Simulation summary

HfTi4C5 [I4/m] by DFT (r2SCAN) -> a 6.951 Å, c-axis length 4.406 Å